{"formula": "gas-phase reaction GeH2(NHMe2) → GeH2 + HNMe2", "xc": "r2SCAN-D4//PBE0-D3(BJ)", "remark": "not checked against measurements", "enthalpy of bond dissociation at 298 K [kJ mol⁻¹]": 130.7}
{"formula": "gas-phase reaction SnHEt3 → SnHEt2 + Et", "xc": "PBE0-D3(BJ)", "enthalpy of bond dissociation at 298 K [kJ mol⁻¹]": 258.2, "entropy of reaction at 298 K and 1 bar [J/(mol K)]": 190}